DFT results

Compound, Symmetry, System, Theory, Remark, S adsorption energy (BEEF-vdW) [eV]
orthorhombic Ag3Hg(100) slab, Amm2, slab: large, "BEEF-vdW, on RPBE's structures", relaxed again to a volume 8% larger than its try's, -0.23